Simulation summary

| Compound | Space group | Case | Theory | Result |
|---|---|---|---|---|
| rhombohedral LiMgTi₂TaC₂O₃ | R3m | - | PBEsol | resistivity at 300 K of a square wire 8 nm wide 32.2 μΩ cm |
| CuZnS2 | R3m | compare: mixture | LDA against the same mixture relaxed again | energy in LDA above the mixture of its competing phases 45 meV per atom |
| monoclinic Rb₃Ca₂VMo₂O₁₂ | Cc | - | Boltzmann equation in the hybrid HSE06 | share of the lattice thermal conductivity that is tunnelling between modes at 300 K by the Boltzmann equation in HSE06 51.11 %; ratio of the best direction's lattice thermal conductivity to the worst's at 300 K by the Boltzmann equation in HSE06 1.31; lattice thermal conductivity in its worst direction at 300 K by the Boltzmann equation in HSE06 0.67 W/(m K); mean width of the phonons, as a share of their frequency, at 300 K by the Boltzmann equation in HSE06 4.70 %; mean lattice thermal conductivity in HSE06 at 300 K 0.75 W/(m K) |
| orthorhombic Na₂HgGeS₄ | Pmn2₁ | - | r2SCAN | density 3.65 g/cm³; energy above competing phases 35 meV/atom; cohesive energy 3.06 eV/atom |